{"formula": "NaAuS2", "sg": "P4/mbm, #127", "xc": "r²SCAN", "enthalpy of formation [eV per atom]": -0.59}
{"formula": "MgCd4Hg3Se8", "sg": "P3m1, #156", "xc": "N12", "enthalpy of formation [eV per atom]": -0.46}
{"formula": "C3H12GaN", "sg": "R3m, #160", "xc": "PET-MAD-S 1.6+D3(BJ) (machine-learned potential)", "enthalpy of formation [eV per atom]": -0.09}
{"formula": "MgCaS2", "sg": "R-3m, #166", "xc": "vdW-DF-cx", "enthalpy of formation [eV per atom]": -2.03}
{"formula": "KPt2Se3", "sg": "R-3m", "xc": "HSE06", "enthalpy of formation [eV per atom]": -0.81}
{"formula": "Co3PtN", "sg": "Pm-3m", "xc": "PET-OMat-S (machine-learned potential)", "enthalpy of formation [eV per atom]": -0.05}
{"formula": "NaHSe", "sg": "P21/m", "xc": "LDA", "enthalpy of formation [eV per atom]": -0.63, "lab value": "NaHSe (II, R-3m): formation enthalpy -27.8 kcal/mol"}
{"formula": "HfCo2Si2", "sg": "I4/mmm, #139", "xc": "revTPSS", "remark": "doubtful: it includes the strain energy of another functional's geometry", "enthalpy of formation [eV per atom]": -0.84}
{"formula": "Rb2LiInBr2Cl4", "sg": "P-1", "xc": "r2SCAN+D4", "remark": "doubtful: it includes the strain energy of another functional's geometry", "enthalpy of formation [eV per atom]": -1.89}
{"formula": "Y2C", "sg": "P63/mmc", "xc": "PBEsol", "enthalpy of formation [eV per atom]": -0.30}
{"formula": "Mg2Sc2Si2O", "sg": "I4/mmm", "xc": "r²SCAN", "enthalpy of formation [eV per atom]": -1.14}
{"formula": "BaLaAgO4", "sg": "I4mm, #107", "xc": "WC", "enthalpy of formation [eV per atom]": -2.21}